Formula; Symmetry; System; Method; Result; experiment
Al4C9Nb4Zr2; #166; nonmagnetic calculation; r2SCAN; "D_calc 5.79 g cm⁻³; cohesive energy 6.85 eV per atom; DOS at the Fermi level 0.196 per eV per atom"; -
F2NZr2; #164; -; r2SCAN+rVV10; "D_calc 6.14 g cm⁻³; cohesive energy 6.45 eV per atom; DOS at the Fermi level 0.203 per eV per atom"; -
L12 InMg3; #221; -; r2SCAN; "D_calc 3.51 g cm⁻³; formation energy with respect to competing phases -7 meV per atom; cohesive energy 1.99 eV per atom; DOS at the Fermi level 0.37 per eV per atom"; -
CNb2P; #194; -; r2SCAN; "D_calc 6.96 g cm⁻³; cohesive energy 6.85 eV per atom; DOS at the Fermi level 0.33 per eV per atom"; density = 7.09 g/cm³ (theoretical density from lattice parameters)
C2Cl2O4Pb2; #12; -; r2SCAN+rVV10; "D_calc 5.93 g cm⁻³; formation energy with respect to competing phases 43 meV per atom; cohesive energy 4.94 eV per atom"; -
CaSb4Sr4; #64; -; r2SCAN+rVV10; "D_calc 4.74 g cm⁻³; formation energy with respect to competing phases 2 meV per atom; cohesive energy 3.60 eV per atom"; -
MgN2Zn2; #164; -; r2SCAN; "D_calc 5.60 g cm⁻³; formation energy with respect to competing phases 3 meV per atom; cohesive energy 3.17 eV per atom"; -
BaCrSe3; #4; -; r2SCAN; "D_calc 5.04 g cm⁻³; formation energy with respect to competing phases 25 meV per atom; cohesive energy 3.99 eV per atom"; -
Na2NiFeO4; P-1; -; r2SCAN+U; "D_calc 4.56 g cm⁻³; formation energy with respect to competing phases 9 meV per atom"; -
H6O6SiZn; #7; -; r2SCAN+rVV10; "D_calc 3.41 g cm⁻³; formation energy with respect to competing phases 14 meV per atom; cohesive energy 4.26 eV per atom"; -
CuKMgS2; #119; -; r2SCAN; "D_calc 3.00 g cm⁻³; formation energy with respect to competing phases 14 meV per atom; cohesive energy 3.66 eV per atom"; -
NbO3Tl; #46; -; PBEsol; D_calc 7.62 g cm⁻³; -
Ba2Be3O5; #150; -; r2SCAN; "D_calc 4.62 g cm⁻³; cohesive energy 5.88 eV per atom"; -
Na3Co2SiO6; C2/m; -; r2SCAN; "D_calc 4.39 g cm⁻³; formation energy with respect to competing phases 131 meV per atom; cohesive energy 4.74 eV per atom"; -
BaFe2O4; #162; -; r2SCAN+U; D_calc 4.68 g cm⁻³; BaFe2O4 (hexagonal, P63/mmc): density = 4.78 g/cm³ (298 K, X-ray)
Ag2Se; #64; -; r2SCAN; "D_calc 7.86 g cm⁻³; formation energy with respect to competing phases 38 meV per atom; cohesive energy 2.85 eV per atom; DOS at the Fermi level 0.02 per eV per atom"; "Ag2Se (P212121): cohesive energy = 2.91 eV per atom (heats of formation); Ag2Se (orthorhombic, P212121): density = 8.237 g/cm³ (293 K, X-ray diffraction)"
H4Si6CO12; #166; -; r2SCAN; "D_calc 1.58 g cm⁻³; formation energy with respect to competing phases 16 meV per atom; cohesive energy 5.84 eV per atom"; -
GeKLaS4; #4; -; PBE; "D_calc 3.21 g cm⁻³; formation energy with respect to competing phases -30 meV per atom; cohesive energy 4.33 eV per atom"; -
Al4CeIrSi2; #123; -; r2SCAN; "D_calc 5.73 g cm⁻³; formation energy with respect to competing phases -64 meV per atom; cohesive energy 5.05 eV per atom; DOS at the Fermi level 0.31 per eV per atom"; -
BaN4P2; #182; -; r2SCAN; "D_calc 4.59 g cm⁻³; formation energy with respect to competing phases 63 meV per atom; cohesive energy 4.98 eV per atom"; -
Cu2O2Tl; #74; -; r2SCAN; "D_calc 8.04 g cm⁻³; formation energy with respect to competing phases -20 meV per atom; cohesive energy 3.78 eV per atom"; -
BaMgS4Sn; #40; -; r2SCAN+rVV10; "D_calc 3.54 g cm⁻³; formation energy with respect to competing phases 22 meV per atom; cohesive energy 4.27 eV per atom"; -
Cu2MnS4V; #111; -; r2SCAN; "D_calc 3.63 g cm⁻³; formation energy with respect to competing phases 81 meV per atom; cohesive energy 4.23 eV per atom"; -
Bi3Cs3HgMg2; #59; -; r2SCAN+rVV10; "D_calc 6.26 g cm⁻³; formation energy with respect to competing phases 30 meV per atom; cohesive energy 2.13 eV per atom"; -